Calculated properties

free-standing (001) slab of monoclinic (P21/c) ZrO₂ with 4 cation layers, exchange of one O for 2 F on both faces, 2 per face per 27 Å² cell; HSE06 on r2SCAN+rVV10 geometries (remark: this method missed its lab check; the k-mesh can miss a band edge); depth of the bulk valence band maximum below the average of the two surface vacuum levels 10.19 eV
free-standing (101) slab of polar orthorhombic (Pca21) HfO₂ with 8 cation layers, polar axis c, in-plane lattice relaxed, with areas as cut, with 1 × (OH⁻ added on the positive face and H⁺ added on the negative face) per 36 Å² cell; HSE06 on r2SCAN+rVV10 geometries (remark: this method missed its lab check; sensitive to the arrangement of H; the k-mesh can miss a band edge); IE from the bulk valence band edge (P⁺ face) 7.01 eV; bulk-based ionization potential (IP) of the negative polar face 6.93 eV
vacuum-separated Hf₀.₅Zr₀.₅O₂ (210) slab containing 7 cation planes and constructed from the antipolar orthorhombic structure (space group Pbca), indices defined for lattice constants 10.0, 5.2, 5.1 Å, hafnium and zirconium occupying alternate planes, nothing adsorbed; r2SCAN+rVV10 (remark: the same calculation in HSE06 missed its lab check; the k-mesh can miss a band edge); ionization energy from the bulk VBM at the surface with the higher vacuum level 6.51 eV; ionization energy from the bulk VBM at the surface with the lower vacuum level 6.27 eV